Computed values

We ran r2SCAN on a neutral native nitrogen interstitial in zinc gallium tin nitride (ZnGa2SnN4) (space group Pmm2) (32-atom supercell) and found that its maximum displacement of a host atom from its unrelaxed position is 0.715 Å.